First-principles data

## Cu2HgSnS4 (I-42m)
r2SCAN results
root-mean-square displacement of Cu along one axis at 298 K: 0.135 Å
root-mean-square displacement of Hg along one axis at 298 K: 0.144 Å
root-mean-square displacement of Sn along one axis at 298 K: 0.097 Å
root-mean-square displacement of S along one axis at 298 K: 0.104 Å

## HfPdSr₂O₆ (#14)
r2SCAN results
root-mean-square displacement of Sr along one axis at 298 K: 0.083 Å
root-mean-square displacement of Pd along one axis at 298 K: 0.047 Å
root-mean-square displacement of Hf along one axis at 298 K: 0.054 Å
root-mean-square displacement of O along one axis at 298 K: 0.087 Å

## KNaS (Pnma)
r2SCAN results
root-mean-square displacement of K along one axis at 298 K: 0.143 Å
root-mean-square displacement of Na along one axis at 298 K: 0.135 Å
root-mean-square displacement of S along one axis at 298 K: 0.117 Å

## FeCuAgF₆ (#15)
r2SCAN+U results
root-mean-square displacement of Ag along one axis at 298 K: 0.133 Å
root-mean-square displacement of Cu along one axis at 298 K: 0.123 Å
root-mean-square displacement of Fe along one axis at 298 K: 0.117 Å
root-mean-square displacement of F along one axis at 298 K: 0.149 Å

## Ba4Ir2O9 (P-3m1)
r2SCAN results
root-mean-square displacement of Ba along one axis at 298 K: 0.089 Å
root-mean-square displacement of Ir along one axis at 298 K: 0.061 Å
root-mean-square displacement of O along one axis at 298 K: 0.108 Å

## Fe₂Ba₄S₄I₅ (#87)
r2SCAN+rVV10 results
root-mean-square displacement of Ba along one axis at 298 K: 0.120 Å
root-mean-square displacement of Fe along one axis at 298 K: 0.100 Å
root-mean-square displacement of S along one axis at 298 K: 0.109 Å
root-mean-square displacement of I along one axis at 298 K: 0.136 Å

## MgIn2HfO6 (R3)
r2SCAN results
root-mean-square displacement of Mg along one axis at 298 K: 0.074 Å
root-mean-square displacement of In along one axis at 298 K: 0.065 Å
root-mean-square displacement of Hf along one axis at 298 K: 0.061 Å
root-mean-square displacement of O along one axis at 298 K: 0.074 Å

## MnB4 (Pnnm)
r2SCAN results
root-mean-square displacement of Mn along one axis at 298 K: 0.043 Å
root-mean-square displacement of B along one axis at 298 K: 0.059 Å

## vacancy-ordered double perovskite Cs₂TeBr₆
r2SCAN+rVV10 results
root-mean-square displacement of Cs along one axis at 298 K: 0.176 Å
root-mean-square displacement of Te along one axis at 298 K: 0.129 Å
root-mean-square displacement of Br along one axis at 298 K: 0.169 Å

## Ti7VN8 (Fm-3m)
r2SCAN results
root-mean-square displacement of Ti along one axis at 298 K: 0.057 Å
root-mean-square displacement of V along one axis at 298 K: 0.058 Å
root-mean-square displacement of N along one axis at 298 K: 0.057 Å

## W₃Ta (#225)
r2SCAN results
root-mean-square displacement of Ta along one axis at 298 K: 0.047 Å
root-mean-square displacement of W along one axis at 298 K: 0.047 Å

## TaTe₄ (#130)
r2SCAN+rVV10 results
root-mean-square displacement of Ta along one axis at 298 K: 0.082 Å
root-mean-square displacement of Te along one axis at 298 K: 0.095 Å

## PbNa₆O₅ (#107)
r2SCAN results
root-mean-square displacement of Na along one axis at 298 K: 0.111 Å
root-mean-square displacement of Pb along one axis at 298 K: 0.072 Å
root-mean-square displacement of O along one axis at 298 K: 0.101 Å

## Cs2SiSe4 (C2/m)
r2SCAN+rVV10 results
root-mean-square displacement of Cs along one axis at 298 K: 0.165 Å
root-mean-square displacement of Si along one axis at 298 K: 0.135 Å
root-mean-square displacement of Se along one axis at 298 K: 0.151 Å

## Ca6Se5S (C2/m)
r2SCAN+rVV10 results
root-mean-square displacement of Ca along one axis at 298 K: 0.094 Å
root-mean-square displacement of Se along one axis at 298 K: 0.088 Å
root-mean-square displacement of S along one axis at 298 K: 0.091 Å

## AlBiBr₆ (#2)
r2SCAN+rVV10 results
root-mean-square displacement of Bi along one axis at 298 K: 0.154 Å
root-mean-square displacement of Al along one axis at 298 K: 0.154 Å
root-mean-square displacement of Br along one axis at 298 K: 0.179 Å

## V₄SrNa₂O₁₂ (#125)
r2SCAN results
root-mean-square displacement of Na along one axis at 298 K: 0.142 Å
root-mean-square displacement of Sr along one axis at 298 K: 0.092 Å
root-mean-square displacement of V along one axis at 298 K: 0.089 Å
root-mean-square displacement of O along one axis at 298 K: 0.116 Å

## NiBiSe (#198)
r2SCAN results
root-mean-square displacement of Bi along one axis at 298 K: 0.083 Å
root-mean-square displacement of Ni along one axis at 298 K: 0.085 Å
root-mean-square displacement of Se along one axis at 298 K: 0.083 Å

## HgGeTe (#156)
r2SCAN+rVV10 results
root-mean-square displacement of Hg along one axis at 298 K: 0.144 Å
root-mean-square displacement of Ge along one axis at 298 K: 0.134 Å
root-mean-square displacement of Te along one axis at 298 K: 0.122 Å

## YFeSi (P4/nmm)
r2SCAN results
root-mean-square displacement of Y along one axis at 298 K: 0.074 Å
root-mean-square displacement of Fe along one axis at 298 K: 0.081 Å
root-mean-square displacement of Si along one axis at 298 K: 0.080 Å

## Li₃YB₂O₆ (#14)
r2SCAN results
root-mean-square displacement of Li along one axis at 298 K: 0.107 Å
root-mean-square displacement of Y along one axis at 298 K: 0.071 Å
root-mean-square displacement of B along one axis at 298 K: 0.077 Å
root-mean-square displacement of O along one axis at 298 K: 0.089 Å

## B2 W₀.₅Mo₀.₅ (#221)
r2SCAN results
root-mean-square displacement of W along one axis at 298 K: 0.049 Å
root-mean-square displacement of Mo along one axis at 298 K: 0.048 Å

## AlNiSm₃S₇ (#173)
r2SCAN results
root-mean-square displacement of Sm along one axis at 298 K: 0.090 Å
root-mean-square displacement of Ni along one axis at 298 K: 0.093 Å
root-mean-square displacement of Al along one axis at 298 K: 0.088 Å
root-mean-square displacement of S along one axis at 298 K: 0.090 Å

## UCo2P2 (P4/nmm)
r2SCAN results
root-mean-square displacement of U along one axis at 298 K: 0.060 Å
root-mean-square displacement of Co along one axis at 298 K: 0.064 Å
root-mean-square displacement of P along one axis at 298 K: 0.066 Å

## SrZr₄As₆O₂₄ (#148)
r2SCAN results
root-mean-square displacement of Sr along one axis at 298 K: 0.168 Å
root-mean-square displacement of Zr along one axis at 298 K: 0.077 Å
root-mean-square displacement of As along one axis at 298 K: 0.083 Å
root-mean-square displacement of O along one axis at 298 K: 0.130 Å

## NiMnO2(OH) (Cmc21)
r2SCAN+U results
root-mean-square displacement of Ni along one axis at 298 K: 0.066 Å
root-mean-square displacement of Mn along one axis at 298 K: 0.065 Å
root-mean-square displacement of O along one axis at 298 K: 0.075 Å
root-mean-square displacement of H along one axis at 298 K: 0.127 Å

## NiMgTb (#63)
r2SCAN results
root-mean-square displacement of Tb along one axis at 298 K: 0.093 Å
root-mean-square displacement of Mg along one axis at 298 K: 0.122 Å
root-mean-square displacement of Ni along one axis at 298 K: 0.106 Å

## bixbyite-type Sm₂O₃
r2SCAN results
root-mean-square displacement of Sm along one axis at 298 K: 0.065 Å
root-mean-square displacement of O along one axis at 298 K: 0.078 Å

## TiAl₂Br₈ (#58)
r2SCAN+U+rVV10 results
root-mean-square displacement of Al along one axis at 298 K: 0.151 Å
root-mean-square displacement of Ti along one axis at 298 K: 0.149 Å
root-mean-square displacement of Br along one axis at 298 K: 0.168 Å

## AuBaSF (#67)
r2SCAN results
root-mean-square displacement of Ba along one axis at 298 K: 0.102 Å
root-mean-square displacement of Au along one axis at 298 K: 0.122 Å
root-mean-square displacement of S along one axis at 298 K: 0.117 Å
root-mean-square displacement of F along one axis at 298 K: 0.116 Å

## TlI (#63)
r2SCAN+rVV10 results
root-mean-square displacement of Tl along one axis at 298 K: 0.185 Å
root-mean-square displacement of I along one axis at 298 K: 0.156 Å

## ordered FeSe₀.₅S₀.₅ (#99)
r2SCAN+rVV10 results
root-mean-square displacement of Fe along one axis at 298 K: 0.111 Å
root-mean-square displacement of Se along one axis at 298 K: 0.111 Å
root-mean-square displacement of S along one axis at 298 K: 0.111 Å